DFT results

Compound; Symmetry; Case; Theory; Remark; Result; expt.
Mn3FeCo4; P4/mmm; -; GGA-PBEsol; doubtful: a reported test of magnetic order or of stability may not show what is said of it; net magnetic moment 2.10 μB/atom; -
Li4UO5; I4/m; +2.25% biaxial strain in the (001) plane, other dimensions held; N12; -; "energy relative to the unstrained cell 4.083 meV/atom; mean in-plane stress, positive in tension 3.404 GPa"; -
Sb4Te3; R-3m; uniaxial ε_[0001] = +2.4%, ε_⊥ = 0; rev-vdW-DF2; -; "energy relative to the unstrained cell 2.316 meV/atom; uniaxial stress, positive in tension 0.924 GPa"; -
CSe2; Cmce; at 4 GPa; HISS; -; computed band gap 1.85 eV; -
Pd2SiS6; C2/m; -; GGA-PBEsol; doubtful: it includes the strain energy of another functional's geometry; formation energy -0.41 eV/atom; -
L12 FePt3; Pm-3m; at 7.5 gigapascals; r²SCAN; not the ground state; "lattice constant a 3.854 Å; density 18.60 g/cm³; mean distance to the nearest neighbour 2.725 Å; shortest distance from Pt to its first shell of neighbours 2.725 Å; longest distance from Pt to its first shell of neighbours 2.725 Å; change in volume -2.806 %"; FePt3 (isoferroplatinum, Pm-3m) at ambient pressure: a = 3.866 Å, density = 18.41 g/cm³ (calculated from X-ray cell)
ZrNb2VN4; P2/m; spin-paired calculation; GGA-PBEsol; -; "density of states within about 0.4 eV of the Fermi level 0.576 states/eV per atom; energy relative to the ferromagnetic start 6.79 meV per V atom"; -
Ba3ZrTi2O9; Pmm2; (010)-plane biaxial strain: +3%; r²SCAN; -; "energy relative to the unstrained cell 17.08 meV/atom; mean in-plane stress, positive in tension 6.495 GPa"; -
Pb3H4Br2; P-3m1; -; r²SCAN; -; formation energy -0.07 eV/atom; -
KGaSiS4; I-4; -; GGA-PBEsol; -; formation energy -0.88 eV/atom; -
SrMoS4; I41/amd; (001)-plane biaxial strain: +3%; GGA-PBEsol; -; computed smallest direct gap 1.085 eV; -
CsSnBiBr6; P312; -; LDA; -; computed band gap 2.38 eV; -
TlPbBr3; Pnma; -; SevenNet-0 (machine-learned potential); without LO-TO splitting; highest zone-center phonon frequency 110 cm-1; -
Sr2LaTaO6; R-3; fixed Ca2LaTaO6 cell; SevenNet-l3i5 (machine-learned potential); -; "elastic constant C11 229.7 GPa; elastic constant C12 159.9 GPa; elastic constant C13 102.1 GPa; elastic constant C33 183.8 GPa; elastic constant C44 -23.89 GPa"; -
AgGaSe2O8; C2/m; ε_[001] = +2.4%, uniaxial; HSE; -; "lattice constant a 8.302 Å; lattice constant b 5.386 Å; lattice constant c 7.777 Å; density 4.431 g/cm³; mean distance to the nearest neighbour 1.715 Å; shortest distance from Ga to its first shell of neighbours 1.935 Å"; -
XeC2O4F2; C2/m; (100)-plane biaxial strain: -3%; HSE06+D3(BJ); -; volume 17.6 Å³/atom; -
FeBi2; I4/mcm; spins up-up-down-down; LDA; -; "density of states within about 0.4 eV of the Fermi level 1.072 states/eV per atom; largest spin moment on one atom 2.316 μB"; -
ZrPt3Ge2Si2; Pm; -; MACE-MPA-0 (machine-learned potential); -; "shear modulus (Hill average) 37.36 GPa; Young's modulus (Hill average) 101.7 GPa; Poisson's ratio (Hill average) 0.361; longitudinal speed of sound in a polycrystal 4.051 km/s; transverse speed of sound in a polycrystal 1.891 km/s; elastic Debye temperature 244.4 K"; -
AgZn5; Cmmm; -; HSE12s; without LO-TO splitting; highest zone-center phonon frequency 168 cm-1; -
LaFCl2; R3m; -; rev-vdW-DF2; -; hole mass (harmonic mean over directions) 1.117 m_e; -
H4MnAs3NS6; R3; +2.25% equibiaxial strain in (0001), other strain components zero; r2SCAN+rVV10; -; mean electron effective mass 0.96 m_e; -
WMo2Se6; P-6m2; +3% equibiaxial strain in (0001), other strain components zero; r²SCAN; -; mean electron effective mass 0.66 m_e; -
CaPt3CuB; P6/mmm; -; OFR2; -; formation energy -0.67 eV/atom; -
BeHg3SeTe3; Amm2; at 1 gigapascals; PET-OMat-S (machine-learned potential); -; volume 30.7 Å³/atom; -